Relaxed structures from a DFT study of the reaction SiH2Cl2 → SiH2Cl* + Cl* (dissociative adsorption) on bare anatase TiO2(101)

They can include metastable forms, forms that only their symmetry keeps from distorting, and reference structures, such as a clean host or a free molecule. Many lattices were held, and may come from another functional. Learned potentials proposed many of the starting structures, and made any amorphous part.

A slab (2 Cl, 2 H, 96 O, 1 Si and 48 Ti atoms), relaxed in r2SCAN+rVV10 with the first 36 atoms held:
149
Lattice="11.3252 0 0 0 10.2475 0 0 0 30" pbc="T T F"
O 3.773 1.525 6
O 7.548 1.525 6
O 11.323 1.525 6
O 1.885 6.649 6
O 5.661 6.649 6
O 9.436 6.649 6
O 1.886 3.627 6.66
O 5.661 3.627 6.66
O 9.436 3.627 6.66
O 3.773 8.751 6.66
O 7.548 8.751 6.66
O 11.323 8.751 6.66
Ti 3.774 3.12 6.878
Ti 7.549 3.12 6.878
Ti 11.324 3.12 6.878
Ti 1.886 8.243 6.878
Ti 5.661 8.243 6.878
Ti 9.436 8.243 6.878
Ti 3.773 0.345 7.408
Ti 7.548 0.345 7.408
Ti 11.323 0.345 7.408
O 3.773 5.083 7.402
O 7.548 5.083 7.402
O 11.323 5.083 7.402
Ti 1.885 5.469 7.408
Ti 5.66 5.469 7.408
Ti 9.435 5.469 7.408
O 1.886 10.207 7.402
O 5.661 10.207 7.402
O 9.436 10.207 7.402
O 3.773 2.171 8.378
O 7.549 2.171 8.378
O 11.324 2.171 8.378
O 1.886 7.295 8.378
O 5.661 7.295 8.378
O 9.436 7.295 8.378
O 7.548 10.166 9.448
O 1.884 5.035 9.463
O 5.658 5.041 9.45
O 9.438 5.04 9.451
O 3.775 10.165 9.457
O 11.324 10.167 9.452
Ti 3.774 1.664 10.32
Ti 7.548 1.673 10.32
Ti 11.321 1.673 10.32
Ti 1.888 6.784 10.309
Ti 5.661 6.797 10.319
Ti 9.437 6.796 10.32
O 1.886 2.072 10.372
O 5.659 2.072 10.371
O 9.436 2.074 10.369
O 0.003 7.192 10.373
O 3.771 7.193 10.374
O 7.549 7.196 10.368
O 3.771 3.565 10.948
O 7.547 3.566 10.948
O 1.887 8.688 10.938
O 5.659 8.69 10.942
O 9.438 8.69 10.94
O -0.001 3.565 10.953
Ti 1.888 3.933 11.022
Ti 5.658 3.951 10.992
Ti 9.435 3.954 10.994
Ti 0.004 9.074 10.992
Ti 3.77 9.072 11.008
Ti 7.549 9.075 10.988
O 0.007 0.619 11.845
O 7.549 0.614 11.837
O 1.894 5.73 11.85
O 5.662 5.739 11.841
O 9.435 5.738 11.839
O 3.761 0.615 11.85
O 1.888 3.521 13.008
O 5.641 3.539 12.955
O 9.444 3.542 12.963
O 0.007 8.669 12.952
O 3.77 8.66 12.972
O 7.545 8.665 12.954
Ti 3.774 0.196 13.815
Ti 7.546 0.205 13.805
Ti 11.316 0.21 13.807
Ti 1.892 5.317 13.77
Ti 5.664 5.332 13.804
Ti 9.439 5.33 13.811
O 0.006 5.715 13.847
O 1.884 0.599 13.895
O 5.655 0.594 13.85
O 9.437 0.595 13.855
O 3.772 5.708 13.871
O 7.552 5.713 13.856
O 7.547 2.089 14.403
O 1.889 7.203 14.443
O 5.662 7.204 14.435
O 9.438 7.212 14.411
O 3.769 2.073 14.494
O 11.32 2.074 14.482
Ti 5.66 2.483 14.481
Ti 9.431 2.49 14.492
Ti 0.007 7.6 14.471
Ti 3.771 7.597 14.519
Ti 7.552 7.61 14.482
Ti 1.884 2.441 14.595
O 5.678 4.246 15.335
O 3.774 9.366 15.349
O 7.547 9.37 15.338
O 11.323 9.364 15.335
O 1.876 4.268 15.37
O 9.458 4.254 15.351
O 5.718 2.014 16.419
O 9.367 2.02 16.431
O 7.564 7.128 16.428
O 11.286 7.136 16.409
O 3.791 7.138 16.464
O 1.858 2.071 16.582
Ti 1.904 3.902 17.257
O 3.788 4.281 17.318
Ti 11.282 8.984 17.349
Ti 9.442 3.84 17.4
Ti 5.664 3.863 17.363
O 0.01 4.215 17.426
O 7.556 4.235 17.378
Ti 7.54 8.949 17.393
Ti 3.811 8.965 17.378
O 5.672 9.35 17.359
O 9.419 9.347 17.362
O 1.887 9.421 17.379
Ti 5.675 1.081 17.924
Ti 9.407 1.069 17.928
Ti 7.557 6.181 17.932
Ti 11.318 6.209 17.921
O 11.277 0.593 18.04
Ti 3.779 6.198 18.015
O 3.814 0.581 18.092
Ti 1.884 0.916 18.143
O 1.871 5.731 18.054
O 5.681 5.694 18.137
O 7.54 0.541 18.179
O 9.44 5.679 18.16
O 5.628 2.691 18.781
O 9.437 2.664 18.806
O 3.788 7.839 18.813
O 7.547 7.788 18.802
O 11.322 7.817 18.768
O 2.12 2.848 18.941
Cl 1.773 0.318 20.377
Si 2.687 3.097 20.465
Cl 3.535 5.05 20.516
H 3.835 2.272 20.837
H 1.596 3.206 21.441

A slab (2 Cl, 2 H, 96 O, 1 Si and 48 Ti atoms), relaxed in r2SCAN+rVV10 with the first 36 atoms held:
149
Lattice="11.3252 0 0 0 10.2475 0 0 0 30" pbc="T T F"
O 3.773 1.525 6
O 7.548 1.525 6
O 11.323 1.525 6
O 1.885 6.649 6
O 5.661 6.649 6
O 9.436 6.649 6
O 1.886 3.627 6.66
O 5.661 3.627 6.66
O 9.436 3.627 6.66
O 3.773 8.751 6.66
O 7.548 8.751 6.66
O 11.323 8.751 6.66
Ti 3.774 3.12 6.878
Ti 7.549 3.12 6.878
Ti 11.324 3.12 6.878
Ti 1.886 8.243 6.878
Ti 5.661 8.243 6.878
Ti 9.436 8.243 6.878
Ti 3.773 0.345 7.408
Ti 7.548 0.345 7.408
Ti 11.323 0.345 7.408
O 3.773 5.083 7.402
O 7.548 5.083 7.402
O 11.323 5.083 7.402
Ti 1.885 5.469 7.408
Ti 5.66 5.469 7.408
Ti 9.435 5.469 7.408
O 1.886 10.207 7.402
O 5.661 10.207 7.402
O 9.436 10.207 7.402
O 3.773 2.171 8.378
O 7.549 2.171 8.378
O 11.324 2.171 8.378
O 1.886 7.295 8.378
O 5.661 7.295 8.378
O 9.436 7.295 8.378
O 5.66 5.039 9.447
O 9.435 5.039 9.447
O 3.773 10.163 9.448
O 7.548 10.163 9.446
O 11.323 10.164 9.447
O 1.885 5.038 9.451
Ti 3.772 1.668 10.32
Ti 7.547 1.669 10.319
Ti 11.323 1.669 10.319
Ti 1.885 6.787 10.32
Ti 5.66 6.792 10.32
Ti 9.435 6.792 10.319
O 1.885 2.067 10.369
O 5.66 2.068 10.367
O 9.435 2.068 10.367
O 3.772 7.191 10.368
O 7.548 7.191 10.367
O 11.324 7.191 10.368
O 3.772 3.563 10.939
O 7.548 3.564 10.939
O 11.323 3.563 10.938
O 1.885 8.687 10.936
O 5.66 8.687 10.935
O 9.435 8.687 10.935
Ti 1.885 3.946 10.994
Ti 5.66 3.95 10.986
Ti 9.436 3.949 10.985
Ti -0.001 9.072 10.985
Ti 3.771 9.072 10.985
Ti 7.548 9.072 10.983
O 3.772 0.607 11.841
O 7.547 0.606 11.838
O 11.323 0.607 11.84
O 1.886 5.727 11.844
O 5.659 5.731 11.84
O 9.435 5.73 11.839
O 1.884 3.52 12.965
O 5.656 3.527 12.955
O 9.438 3.526 12.954
O 3.771 8.649 12.953
O 7.547 8.649 12.95
O 11.323 8.65 12.952
Ti 3.77 0.186 13.807
Ti 7.546 0.186 13.805
Ti 11.323 0.187 13.807
Ti 1.884 5.301 13.809
Ti 5.658 5.309 13.809
Ti 9.435 5.31 13.808
O 1.884 0.573 13.856
O 5.658 0.573 13.851
O 9.435 0.573 13.851
O 3.771 5.694 13.856
O 7.546 5.695 13.851
O 11.323 5.693 13.855
O 3.771 2.063 14.439
O 7.546 2.067 14.419
O 11.322 2.063 14.443
O 1.884 7.188 14.427
O 5.658 7.19 14.426
O 9.435 7.19 14.424
Ti 1.885 2.461 14.502
Ti 5.659 2.466 14.477
Ti 9.434 2.466 14.475
Ti -0.001 7.588 14.473
Ti 3.769 7.589 14.476
Ti 7.546 7.59 14.472
O 5.657 4.222 15.346
O 9.436 4.223 15.345
O 3.768 9.343 15.343
O 7.546 9.344 15.34
O 11.324 9.343 15.341
O 1.884 4.22 15.354
O 5.671 1.976 16.421
O 9.415 1.978 16.419
O -0.001 7.096 16.421
O 3.769 7.095 16.425
O 7.547 7.093 16.42
O 1.889 1.967 16.452
Ti 1.883 3.799 17.388
Ti 5.66 3.803 17.387
Ti 9.436 3.803 17.386
O 3.771 4.191 17.394
O 7.548 4.194 17.382
O 11.321 4.196 17.385
Ti 3.774 8.93 17.381
Ti 7.546 8.921 17.383
Ti 11.319 8.932 17.376
O 1.884 9.323 17.388
O 5.661 9.312 17.373
O 9.43 9.313 17.369
Ti 5.664 1.026 17.917
Ti 9.426 1.024 17.913
Ti 7.547 6.148 17.921
Ti 3.77 6.152 17.926
Ti 11.323 6.154 17.923
Ti 1.883 1.015 17.972
O 3.786 0.531 18.12
O 7.546 0.513 18.148
O 11.305 0.529 18.112
O 5.659 5.645 18.147
O 9.435 5.646 18.148
O 1.883 5.647 18.15
O 1.865 2.646 18.813
O 5.672 2.626 18.793
O 9.437 2.623 18.794
O 7.547 7.748 18.794
O 3.77 7.755 18.796
O 11.322 7.758 18.792
Cl 1.88 0.067 20.676
H 0.792 2.693 21.274
Cl 3.697 2.79 21.459
Si 1.914 1.858 21.723
H 1.806 1.451 23.134

A slab (2 Cl, 2 H, 96 O, 1 Si and 48 Ti atoms), relaxed in r2SCAN+rVV10 with the first 36 atoms held:
149
Lattice="11.3252 0 0 0 10.2475 0 0 0 30" pbc="T T F"
O 3.773 1.525 6
O 7.548 1.525 6
O 11.323 1.525 6
O 1.885 6.649 6
O 5.661 6.649 6
O 9.436 6.649 6
O 1.886 3.627 6.66
O 5.661 3.627 6.66
O 9.436 3.627 6.66
O 3.773 8.751 6.66
O 7.548 8.751 6.66
O 11.323 8.751 6.66
Ti 3.774 3.12 6.878
Ti 7.549 3.12 6.878
Ti 11.324 3.12 6.878
Ti 1.886 8.243 6.878
Ti 5.661 8.243 6.878
Ti 9.436 8.243 6.878
Ti 3.773 0.345 7.408
Ti 7.548 0.345 7.408
Ti 11.323 0.345 7.408
O 3.773 5.083 7.402
O 7.548 5.083 7.402
O 11.323 5.083 7.402
Ti 1.885 5.469 7.408
Ti 5.66 5.469 7.408
Ti 9.435 5.469 7.408
O 1.886 10.207 7.402
O 5.661 10.207 7.402
O 9.436 10.207 7.402
O 3.773 2.171 8.378
O 7.549 2.171 8.378
O 11.324 2.171 8.378
O 1.886 7.295 8.378
O 5.661 7.295 8.378
O 9.436 7.295 8.378
O 5.661 5.04 9.448
O 9.437 5.042 9.449
O 1.887 5.039 9.455
O 3.773 10.164 9.451
O 7.551 10.163 9.45
O 11.323 10.159 9.464
Ti 11.322 1.642 10.315
Ti 3.776 1.672 10.32
Ti 7.551 1.67 10.32
Ti 1.885 6.797 10.308
Ti 5.663 6.796 10.319
Ti 9.439 6.795 10.32
O 1.885 2.068 10.371
O 5.661 2.069 10.368
O 9.438 2.066 10.372
O 0.001 7.192 10.377
O 3.771 7.193 10.372
O 7.549 7.195 10.369
O 0 3.564 10.938
O 3.772 3.562 10.945
O 7.55 3.564 10.94
O 1.886 8.686 10.945
O 5.66 8.689 10.944
O 9.438 8.688 10.949
Ti 1.877 3.934 10.993
Ti 9.444 3.947 10.988
Ti 5.662 3.95 10.987
Ti 3.771 9.075 10.991
Ti 7.549 9.074 10.992
Ti 11.323 9.061 11.046
O 3.771 0.613 11.843
O 7.547 0.611 11.84
O 1.876 5.734 11.847
O 5.662 5.734 11.838
O 9.441 5.737 11.842
O 0.006 0.611 11.854
O 9.449 3.536 12.949
O 1.883 3.528 12.976
O 5.658 3.537 12.956
O 0.003 8.649 12.997
O 3.766 8.66 12.957
O 7.558 8.658 12.959
Ti 3.781 0.2 13.809
Ti 7.551 0.2 13.809
Ti 11.317 0.153 13.811
Ti 1.879 5.345 13.761
Ti 5.665 5.325 13.804
Ti 9.437 5.327 13.803
O 1.885 0.584 13.877
O 5.66 0.582 13.857
O 9.44 0.581 13.856
O 0.002 5.705 13.891
O 3.769 5.713 13.851
O 7.548 5.708 13.858
O 3.775 2.071 14.449
O 7.548 2.08 14.407
O 5.663 7.207 14.408
O 0.002 2.075 14.456
Ti 1.873 2.445 14.498
Ti 5.662 2.483 14.48
Ti 9.443 2.473 14.47
O 1.888 7.194 14.468
O 9.436 7.196 14.457
Ti 3.775 7.598 14.477
Ti 7.549 7.606 14.487
Ti 11.32 7.567 14.635
O 5.642 4.242 15.343
O 9.422 4.236 15.331
O 3.774 9.361 15.344
O 7.549 9.364 15.346
O 1.898 4.249 15.35
O 11.318 9.373 15.372
O 5.7 2.003 16.427
O 9.405 2.004 16.409
O 3.844 7.131 16.42
O 7.518 7.125 16.434
O 1.901 2.029 16.497
O 11.311 7.142 16.522
Ti 1.842 3.959 17.234
O 11.312 4.27 17.331
Ti 5.649 3.826 17.389
Ti 9.427 3.857 17.355
O 3.766 4.209 17.404
O 7.537 4.227 17.365
Ti 7.555 8.946 17.397
Ti 11.283 8.918 17.387
Ti 3.81 8.96 17.367
O 5.667 9.343 17.384
O 9.425 9.343 17.385
O 1.885 9.385 17.373
Ti 1.883 0.953 17.936
Ti 5.683 1.06 17.927
Ti 9.432 1.074 17.915
Ti 3.795 6.189 17.923
Ti 7.534 6.176 17.936
O 1.912 5.724 18.012
O 3.791 0.574 18.084
O 11.306 0.583 18.101
O 9.402 5.691 18.132
O 7.551 0.547 18.161
O 5.658 5.659 18.177
Ti 11.296 6.159 18.25
O 5.653 2.653 18.803
O 9.447 2.68 18.771
O 3.764 7.797 18.784
O 7.543 7.784 18.805
O 1.741 2.764 18.881
O 11.301 7.867 18.866
Cl 0.186 5.222 20.389
Si 1.331 2.587 20.462
Cl 1.952 0.526 20.585
H 11.237 2.457 20.783
H 2.214 3.283 21.402

A slab (2 Cl, 2 H, 96 O, 1 Si and 48 Ti atoms), relaxed in r2SCAN+rVV10 with the first 36 atoms held:
149
Lattice="11.3252 0 0 0 10.2475 0 0 0 30" pbc="T T F"
O 3.773 1.525 6
O 7.548 1.525 6
O 11.323 1.525 6
O 1.886 6.649 6
O 5.661 6.649 6
O 9.436 6.649 6
O 1.886 3.627 6.66
O 5.661 3.627 6.66
O 9.436 3.627 6.66
O 3.773 8.751 6.66
O 7.548 8.751 6.66
O 11.323 8.751 6.66
Ti 3.774 3.12 6.878
Ti 7.549 3.12 6.878
Ti 11.324 3.12 6.878
Ti 1.886 8.243 6.878
Ti 5.661 8.243 6.878
Ti 9.436 8.243 6.878
Ti 3.773 0.345 7.408
Ti 7.548 0.345 7.408
Ti 11.323 0.345 7.408
O 3.773 5.083 7.402
O 7.548 5.083 7.402
O 11.324 5.083 7.402
Ti 1.885 5.469 7.408
Ti 5.66 5.469 7.408
Ti 9.435 5.469 7.408
O 1.886 10.207 7.402
O 5.661 10.207 7.402
O 9.436 10.207 7.402
O 3.774 2.171 8.378
O 7.549 2.171 8.378
O 11.324 2.171 8.378
O 1.886 7.295 8.378
O 5.661 7.295 8.378
O 9.436 7.295 8.378
O 3.773 10.165 9.45
O 7.549 10.164 9.449
O 11.324 10.164 9.45
O 1.887 5.037 9.452
O 5.661 5.038 9.452
O 9.436 5.038 9.451
Ti 0 1.669 10.321
Ti 3.774 1.672 10.321
Ti 7.549 1.67 10.321
Ti 1.887 6.79 10.321
Ti 5.662 6.789 10.322
Ti 9.438 6.792 10.322
O 1.887 2.07 10.369
O 5.662 2.07 10.368
O 9.437 2.07 10.369
O -0.001 7.192 10.368
O 3.774 7.191 10.37
O 7.549 7.192 10.367
O -0.001 3.563 10.948
O 3.774 3.563 10.948
O 7.549 3.563 10.948
O 1.886 8.687 10.939
O 5.661 8.687 10.939
O 9.437 8.687 10.941
Ti 1.886 3.949 10.996
Ti 5.661 3.949 10.996
Ti 9.437 3.95 10.991
Ti 3.773 9.073 10.985
Ti 7.547 9.072 10.986
Ti 11.324 9.073 10.986
O 0.001 0.607 11.842
O 3.774 0.61 11.843
O 7.549 0.608 11.842
O 1.885 5.729 11.844
O 5.663 5.729 11.845
O 9.436 5.731 11.843
O 1.89 3.521 12.969
O 5.659 3.521 12.969
O 9.436 3.526 12.963
O 0 8.65 12.955
O 7.549 8.649 12.954
O 3.774 8.65 12.951
Ti -0.001 0.187 13.809
Ti 3.773 0.189 13.807
Ti 7.548 0.189 13.807
Ti 1.887 5.302 13.815
Ti 5.665 5.303 13.815
Ti 9.438 5.308 13.816
O 1.887 0.574 13.862
O 5.661 0.575 13.861
O 9.438 0.575 13.857
O 0 5.693 13.859
O 3.774 5.692 13.855
O 7.549 5.692 13.859
O -0.001 2.065 14.437
O 7.55 2.065 14.438
O 1.887 7.188 14.429
O 5.662 7.188 14.429
O 9.437 7.189 14.431
O 3.775 2.061 14.461
Ti 1.884 2.464 14.504
Ti 5.661 2.464 14.503
Ti 9.436 2.466 14.485
Ti 0 7.589 14.476
Ti 3.774 7.584 14.467
Ti 7.548 7.591 14.475
O 3.775 9.34 15.338
O 7.551 9.342 15.342
O 11.322 9.342 15.344
O 1.888 4.224 15.358
O 5.66 4.223 15.358
O 9.437 4.224 15.354
O 9.439 1.977 16.431
O 0 7.093 16.427
O 3.775 7.095 16.416
O 7.55 7.094 16.426
O 1.859 1.974 16.453
O 5.689 1.974 16.453
Ti 1.889 3.8 17.399
Ti 5.661 3.8 17.399
Ti 9.437 3.804 17.399
O -0.001 4.195 17.4
O 3.774 4.194 17.394
O 7.549 4.196 17.398
Ti -0.001 8.926 17.382
Ti 3.774 8.939 17.359
Ti 7.549 8.926 17.38
O 1.883 9.325 17.367
O 5.665 9.325 17.367
O 9.437 9.313 17.371
Ti 9.437 1.023 17.926
Ti 0.002 6.152 17.928
Ti 3.774 6.161 17.921
Ti 7.547 6.153 17.927
Ti 1.874 1.019 17.966
Ti 5.674 1.019 17.965
O 3.774 0.544 18.095
O 7.561 0.515 18.155
O 11.313 0.514 18.158
O 9.437 5.648 18.157
O 1.889 5.651 18.155
O 5.66 5.651 18.155
O 1.896 2.64 18.819
O 5.654 2.64 18.818
O 9.437 2.624 18.805
O 0.005 7.756 18.799
O 3.775 7.767 18.782
O 7.544 7.757 18.798
H 3.78 2.218 20.731
Cl 2.082 10.126 20.686
Cl 5.475 10.124 20.674
Si 3.781 0.868 21.301
H 3.787 0.807 22.771

A slab (2 Cl, 2 H, 96 O, 1 Si and 48 Ti atoms), relaxed in r2SCAN+rVV10 with the first 36 atoms held:
149
Lattice="11.3252 0 0 0 10.2475 0 0 0 30" pbc="T T F"
O 3.773 1.525 6
O 7.548 1.525 6
O 11.323 1.525 6
O 1.885 6.649 6
O 5.661 6.649 6
O 9.436 6.649 6
O 1.886 3.627 6.66
O 5.661 3.627 6.66
O 9.436 3.627 6.66
O 3.773 8.751 6.66
O 7.548 8.751 6.66
O 11.323 8.751 6.66
Ti 3.774 3.12 6.878
Ti 7.549 3.12 6.878
Ti 11.324 3.12 6.878
Ti 1.886 8.243 6.878
Ti 5.661 8.243 6.878
Ti 9.436 8.243 6.878
Ti 3.773 0.345 7.408
Ti 7.548 0.345 7.408
Ti 11.323 0.345 7.408
O 3.773 5.083 7.402
O 7.548 5.083 7.402
O 11.323 5.083 7.402
Ti 1.885 5.469 7.408
Ti 5.66 5.469 7.408
Ti 9.435 5.469 7.408
O 1.886 10.207 7.402
O 5.661 10.207 7.402
O 9.436 10.207 7.402
O 3.773 2.171 8.378
O 7.549 2.171 8.378
O 11.324 2.171 8.378
O 1.886 7.295 8.378
O 5.661 7.295 8.378
O 9.436 7.295 8.378
O 1.886 5.041 9.449
O 5.661 5.041 9.449
O 9.436 5.041 9.45
O 3.773 10.162 9.452
O 7.549 10.162 9.454
O 11.324 10.161 9.453
Ti -0.001 1.664 10.321
Ti 3.774 1.668 10.322
Ti 7.549 1.665 10.321
Ti 1.888 6.794 10.32
Ti 5.661 6.793 10.321
Ti 9.437 6.793 10.321
O 1.886 2.067 10.37
O 5.662 2.067 10.37
O 9.437 2.066 10.372
O -0.001 7.194 10.37
O 3.774 7.194 10.37
O 7.549 7.194 10.369
O 3.774 3.563 10.94
O 7.549 3.563 10.937
O 11.324 3.563 10.938
O 1.886 8.687 10.948
O 5.661 8.687 10.948
O 9.436 8.687 10.948
Ti 1.885 3.949 10.987
Ti 5.662 3.949 10.987
Ti 9.436 3.947 10.986
Ti 3.773 9.076 10.992
Ti 7.548 9.071 10.997
Ti 11.323 9.071 10.997
O 0.001 0.605 11.846
O 3.774 0.608 11.845
O 7.548 0.606 11.846
O 1.885 5.731 11.842
O 5.662 5.731 11.843
O 9.436 5.733 11.843
O 1.886 3.527 12.955
O 5.662 3.527 12.955
O 9.435 3.527 12.952
O 7.552 8.645 12.969
O 11.321 8.646 12.969
O 3.774 8.651 12.963
Ti 3.772 0.184 13.816
Ti 7.546 0.182 13.814
Ti 11.323 0.179 13.814
Ti 1.887 5.313 13.808
Ti 5.664 5.314 13.809
Ti 9.437 5.315 13.807
O 1.886 0.568 13.863
O 5.661 0.569 13.862
O 9.437 0.569 13.858
O 3.774 5.699 13.856
O 7.55 5.699 13.862
O 11.323 5.7 13.86
O -0.001 2.067 14.427
O 3.774 2.068 14.429
O 7.548 2.066 14.428
O 1.887 7.19 14.438
O 5.661 7.19 14.438
Ti 1.883 2.468 14.476
Ti 5.659 2.468 14.476
Ti 9.434 2.462 14.469
O 9.437 7.186 14.46
Ti 3.773 7.59 14.485
Ti 7.548 7.59 14.504
Ti 11.323 7.588 14.503
O 1.887 4.221 15.343
O 5.659 4.22 15.343
O 9.436 4.219 15.338
O 3.774 9.347 15.356
O 7.551 9.347 15.358
O 11.32 9.347 15.358
O 1.886 1.972 16.427
O 5.661 1.972 16.427
O 9.438 1.975 16.416
O 3.774 7.099 16.431
O 0.026 7.098 16.452
O 7.522 7.098 16.452
Ti 1.887 3.803 17.382
Ti 5.661 3.804 17.382
Ti 9.437 3.817 17.361
O 0.001 4.203 17.369
O 3.773 4.189 17.373
O 7.545 4.202 17.369
Ti 3.773 8.929 17.397
Ti 7.549 8.925 17.398
Ti 11.322 8.925 17.399
O 1.885 9.32 17.398
O 5.66 9.321 17.399
O 9.435 9.32 17.395
Ti 1.883 1.03 17.929
Ti 5.662 1.03 17.929
Ti 9.436 1.038 17.921
Ti 3.773 6.149 17.927
Ti 0.011 6.144 17.964
Ti 7.536 6.145 17.965
O 9.436 5.67 18.096
O 3.773 0.526 18.157
O 7.55 0.529 18.154
O 11.321 0.529 18.155
O 1.898 5.64 18.154
O 5.649 5.64 18.155
O 1.88 2.634 18.8
O 5.666 2.634 18.8
O 9.436 2.644 18.783
O 3.773 7.749 18.805
O 7.555 7.766 18.818
O 11.316 7.765 18.817
Cl 7.737 5.016 20.684
Cl 11.132 5.01 20.687
H 9.439 7.352 20.722
Si 9.436 6.005 21.301
H 9.434 5.951 22.771

A slab (2 Cl, 2 H, 96 O, 1 Si and 48 Ti atoms), relaxed in r2SCAN+rVV10 with the first 36 atoms held:
149
Lattice="11.3252 0 0 0 10.2475 0 0 0 30" pbc="T T F"
O 3.773 1.525 6
O 7.548 1.525 6
O 11.323 1.525 6
O 1.885 6.649 6
O 5.661 6.649 6
O 9.436 6.649 6
O 1.886 3.627 6.66
O 5.661 3.627 6.66
O 9.436 3.627 6.66
O 3.773 8.751 6.66
O 7.548 8.751 6.66
O 11.323 8.751 6.66
Ti 3.774 3.12 6.878
Ti 7.549 3.12 6.878
Ti 11.324 3.12 6.878
Ti 1.886 8.243 6.878
Ti 5.661 8.243 6.878
Ti 9.436 8.243 6.878
Ti 3.773 0.345 7.408
Ti 7.548 0.345 7.408
Ti 11.323 0.345 7.408
O 3.773 5.083 7.402
O 7.548 5.083 7.402
O 11.323 5.083 7.402
Ti 1.885 5.469 7.408
Ti 5.66 5.469 7.408
Ti 9.435 5.469 7.408
O 1.886 10.207 7.402
O 5.661 10.207 7.402
O 9.436 10.207 7.402
O 3.773 2.171 8.378
O 7.549 2.171 8.378
O 11.324 2.171 8.378
O 1.886 7.295 8.378
O 5.661 7.295 8.378
O 9.436 7.295 8.378
O 5.659 5.04 9.45
O 9.438 5.038 9.45
O 7.548 10.164 9.447
O 1.885 5.034 9.462
O 0 10.166 9.451
O 3.774 10.163 9.456
Ti 3.775 1.662 10.32
Ti 7.549 1.671 10.319
Ti 11.322 1.67 10.319
Ti 1.89 6.781 10.307
Ti 5.661 6.795 10.319
Ti 9.438 6.794 10.32
O 1.886 2.069 10.372
O 5.66 2.069 10.37
O 9.437 2.071 10.369
O 0.003 7.189 10.373
O 3.772 7.19 10.374
O 7.549 7.194 10.367
O 3.772 3.562 10.947
O 7.548 3.564 10.946
O 1.887 8.686 10.936
O 5.659 8.688 10.941
O 9.439 8.689 10.938
O 0 3.563 10.951
Ti 1.888 3.931 11.021
Ti 5.658 3.949 10.99
Ti 9.436 3.951 10.992
Ti 0.003 9.071 10.99
Ti 3.769 9.07 11.007
Ti 7.548 9.072 10.986
O 0.008 0.615 11.845
O 3.762 0.612 11.85
O 7.551 0.61 11.837
O 1.893 5.728 11.85
O 5.661 5.735 11.841
O 9.436 5.735 11.839
O 0.008 8.663 12.949
O 1.888 3.516 13.006
O 5.642 3.533 12.953
O 9.445 3.535 12.961
O 3.771 8.654 12.97
O 7.547 8.658 12.951
Ti 3.775 0.188 13.814
Ti 7.547 0.199 13.803
Ti 11.317 0.203 13.804
Ti 1.893 5.31 13.768
Ti 5.667 5.325 13.804
Ti 9.44 5.322 13.81
O 0.007 5.706 13.848
O 1.885 0.59 13.896
O 5.656 0.585 13.852
O 9.439 0.588 13.857
O 3.772 5.699 13.872
O 7.552 5.704 13.856
O 7.548 2.083 14.399
O 1.89 7.197 14.44
O 5.663 7.197 14.433
O 9.438 7.205 14.408
O 3.77 2.067 14.489
O 11.322 2.068 14.478
Ti 5.658 2.477 14.479
Ti 9.431 2.482 14.489
Ti 0.007 7.593 14.467
Ti 3.77 7.588 14.518
Ti 7.552 7.604 14.478
Ti 1.883 2.435 14.594
O 5.678 4.238 15.334
O 9.458 4.247 15.349
O 3.776 9.357 15.348
O 7.549 9.361 15.335
O 11.322 9.355 15.332
O 1.876 4.261 15.369
O 5.721 2.004 16.416
O 9.37 2.011 16.428
O 7.566 7.118 16.425
O 11.287 7.125 16.406
O 3.793 7.128 16.462
O 1.859 2.062 16.578
Ti 1.907 3.893 17.255
O 3.789 4.271 17.318
Ti 11.282 8.973 17.346
Ti 9.445 3.83 17.398
Ti 5.666 3.853 17.362
O 0.011 4.205 17.425
O 7.557 4.225 17.376
Ti 7.541 8.938 17.39
Ti 3.812 8.955 17.375
O 5.673 9.338 17.356
O 9.42 9.336 17.359
O 1.889 9.412 17.373
Ti 5.677 1.07 17.921
Ti 9.407 1.059 17.924
Ti 7.558 6.171 17.929
Ti 11.32 6.199 17.917
O 11.278 0.582 18.039
Ti 3.781 6.189 18.014
O 3.816 0.571 18.089
Ti 1.885 0.905 18.139
O 1.872 5.722 18.05
O 5.682 5.684 18.136
O 7.542 0.529 18.18
O 9.441 5.669 18.16
O 5.631 2.679 18.779
O 9.437 2.654 18.803
O 3.788 7.829 18.811
O 7.549 7.777 18.799
O 11.323 7.808 18.764
O 2.117 2.837 18.94
Cl 1.778 0.303 20.372
Si 2.691 3.079 20.462
Cl 3.532 5.036 20.516
H 3.845 2.257 20.823
H 1.608 3.18 21.447
